Task: estimate the r²SCAN+rVV10 result for a slab model of the monoclinic ZrO₂ (1̄11) surface (P21/c, free-standing, 6 cation layers) (bare, doped with 2 Lu for Zr and 1 O vacancy per 44 Å² cell, dopants in the outermost cation layer) (remark: this method missed its lab check).
Answer: segregation energy of Lu from the film's middle, negative if favorable -0.799 eV per Lu

Task: estimate the PBEsol on r²SCAN+rVV10 geometries result for a free-standing Hf₀.₅Zr₀.₅O₂ slab (parent phase: polar orthorhombic Pca21, orientation: (001), cation layers: 6) (polar axis c, Hf and Zr in alternate planes, 1×2 cell, with 2 × (OH⁻ added on the positive face and H⁺ added on the negative face), doped with 2 Lu for Hf and 1 O vacancy per 53 Å² cell, dopants in the outermost cation layer at the polarization's positive face) (remark: the same calculation in r2SCAN+rVV10 missed its lab check; includes a lasting rearrangement of the host; includes a rearrangement of a face with the dopants in the middle).
Answer: segregation energy of Lu from the film's middle, negative if favorable -0.007 eV per Lu

Task: estimate the LDA on r²SCAN+rVV10 geometries result for an unsupported w-AlN(0001) film (P6_3mc, 7 cation layers) (2×2 cell, with 3 × (OH⁻ added on the positive face and H⁺ added on the negative face), doped with 1 Lu for Al per 33 Å² cell, dopants in the outermost cation layer at the polarization's negative face) (remark: the same calculation in r2SCAN+rVV10 missed its lab check).
Answer: segregation energy of Lu from the film's middle, negative if favorable 0.110 eV per Lu